DFT results

AgZnSbO4 (I-4) was studied in DFT-PBEsol, where its lowest optical phonon at the zone centre (negative if imaginary) equals 37.18 cm⁻¹.
SrMnIrP2 (I-4m2) was studied in DFT-r2SCAN, where its volume equals 18 Å³ per atom.
Within DFT-PBEsol, K<sub>3</sub>InI<sub>4</sub> (I4/mmm) (+3% uniaxial strain along [100]) is found to have a mean electronic relative permittivity of 3.910 and a long-wavelength refractive index (mean over directions) of 1.977.
Within DFT-r2SCAN, Ag2ScGaSSe3 (P1) (remark: without LO-TO splitting) is found to have a highest zone-center phonon frequency of 349 cm⁻¹.